Crystal	Symmetry	Method	min. optical phonon freq. at Γ (imag. as negative) [cm-1]
KInCl3	R-3	PBEsol	53.43